DFT results

DFT-PBEsol gives a neutral Te-on-S antisite (site 2 of 6) in HgZn7S6Te2 (P3m1) (48-atom cell, from the pure elements) a defect formation energy of 0.61 eV.